First-principles data

Compound; Space group; System; Method; Remark; Result
InGaZnO4; P2/m; complex of an interstitial H atom and an O self-interstitial, Ga and Zn ordered in rows, charge -1, atom: O with 2 Ga at 1.80 to 1.99 Å and 2 Zn at 2.13 to 2.20 Å, 2.3 Å from the defect; r²SCAN ΔSCF; such values missed their lab check; "O 1s BE shift referenced to the same crystallographic site in the pristine host -1.26 eV; O 1s XPS chemical shift vs. the mean of all oxygen sites in the defect-free crystal -0.99 eV; initial-state term of ΔE_B(O 1s) (defective minus perfect crystal, same site) -1.27 eV; screening contribution to the O 1s binding-energy shift with respect to the corresponding site in the pristine crystal 0.01 eV"
gas-phase dissociative ionization e⁻ + WEtCl5 → WCl5 + C2H5⁺ + 2 e⁻; -; -; B2GP-PLYP-D3(BJ)//ωB97X-D3(BJ); not checked against measurements; thermochemical reaction threshold ΔE(0 K) 9.17 eV
α-quartz SiO2; P3_221; complex of a C dopant on a Si site and a Zr dopant on a Si site, charge 0, C1 symmetry, local vibrational mode: the 5th highest of 5, mostly of atoms other than the defect's C, in a phonon gap; r²SCAN; "the structure may be metastable in r2SCAN; may lie within the host's longitudinal optical band"; "fraction of the mode's kinetic energy on one O atom 1.42 Å from the defect C atom 0.31; kinetic energy distribution (KED) fraction for the more strongly contributing of 2 O atoms located 1.39 Å from the defect C 0.23; squared amplitude of the normalized mass-weighted eigenvector on a nearby Si atom (larger value of 2 such atoms) 0.15; fractional contribution of a nearby silicon atom to the kinetic energy of the mode (lesser of 2 such contributions) 0.13; mode kinetic energy fraction on the defect C 0.06; fraction of the mode's kinetic energy on an O atom 1.39 Å from the defect's C (smaller fraction of 2 such atoms) 0.03"
the aqueous cleavage of the Si-C bond of SiF3-CH2SiH3 (a cluster model of SiC or SiCO) by OH⁻; -; 3 further explicit waters, etchant at 1 mol/L, associative path; PBE0-D3(BJ)/SMD//B3LYP-D4; this method missed its lab check; "free energy of the pre-reaction complex with respect to the isolated reactants at 25 °C 31.3 kJ mol⁻¹; ΔG(INT) vs. separated reactants (adduct, 25 °C) -48.3 kJ mol⁻¹; Gibbs energy of the second transition state relative to the separated reactants (Si-O forms, Si-C breaks and H transfer, 25 °C) 85.0 kJ/mol; G_rel of the product complex (25 °C, reference: infinitely separated reactants) -132.0 kJ mol⁻¹"
Au/θ-TaN(0001) (single adatom, clean Ta-terminated surface); -; -; transition-state theory on r²SCAN+rVV10 with rev-vdW-DF2's prefactor; "this method missed its lab check on barriers; the slab's magnetism may be an artefact"; "k_hop per path along the easiest direction (T = 25 °C) 6.3e+06 s⁻¹; k_hop per path along the easiest direction (T = 100 °C) 7.6e+07 s⁻¹; k_hop per path along the easiest direction (T = 250 °C) 1.3e+09 s⁻¹; k_hop per path along the easiest direction (T = 400 °C) 6.1e+09 s⁻¹"
single Ga-for-Ir substitution 3.5 Å under the terminating Si plane of IrSi(011); -; crystal axes b, a, c in order of increasing length; BEEF-vdW on rescaled rev-vdW-DF2 geometries; "the same calculation in rev-vdW-DF2 missed its lab check on pure metals; a whole plane shifted sideways, so it may depend on the slab's size"; substitutional impurity formation energy (μ_Ga set by gaseous GaH3 minus 3/2 H2, μ_Ir by bulk solid Ir) -0.11 eV
hydrogen interstitial defect in amorphous In-Ga-Zn oxide of metal composition In:Ga:Zn = 1:3:6; -; Δμ = 0 relative to ½H2, E_F = CBM, sample 1 with 154 atoms; HISS; "a learned potential made the glass; not checked against measurements"; "E_form (q = +1, most stable site) -0.61 eV; formation energy at the energetically preferred site for net charge -1, taking only the hydride form for the -1 state -0.56 eV; formation energy E_f at the most favorable site for OH with two neighboring trapped electrons at charge -1 -0.65 eV"
ZnO; P6_3mc; (0001) I1 intrinsic stacking fault, n = 2×10²⁰ cm⁻³; LDA on r²SCAN geometries; not checked against measurements; planar fault energy 24.5 mJ/m²